Computed values

Ti substituting for Mo in amorphous MoN, site-averaged
functional: RPBE on r2SCAN geometries
remark: not checked against measurements; a learned potential made the glass; sites were chosen for an easy hop of the host's atom
migration barrier into a neighboring Mo vacancy: 0.99 eV

Al substituting for Mo in amorphous MoN, site-averaged
functional: DFT (r2SCAN)
remark: not checked against measurements; a learned potential made the glass; sites were chosen for an easy hop of the host's atom
migration barrier into a neighboring Mo vacancy: 0.79 eV

Ru substituting for Mo in amorphous Mo₂C, site-averaged
functional: PBEsol on r2SCAN geometries
remark: not checked against measurements; a learned potential made the glass; sites were chosen for an easy hop of the host's atom
migration barrier into a neighboring Mo vacancy: 0.88 eV

Ru substituting for Mo in amorphous MoN, site-averaged
functional: DFT (r2SCAN)
remark: not checked against measurements; a learned potential made the glass; sites were chosen for an easy hop of the host's atom
migration barrier into a neighboring Mo vacancy: 1.13 eV

Cu substituting for Mo in amorphous Mo₂C, site-averaged
functional: PBEsol on r2SCAN geometries
remark: not checked against measurements; a learned potential made the glass; some hops end in hardly any well; sites were chosen for an easy hop of the host's atom
migration barrier into a neighboring Mo vacancy: 0.45 eV
vacancy-assisted diffusion activation energy measured from the Mo self-diffusion value (difference of migration barriers, less the binding to the vacancy): -0.60 eV

Ta substituting for Mo in amorphous MoN, site-averaged
functional: DFT (r2SCAN)
remark: not checked against measurements; a learned potential made the glass; sites were chosen for an easy hop of the host's atom
migration barrier into a neighboring Mo vacancy: 1.03 eV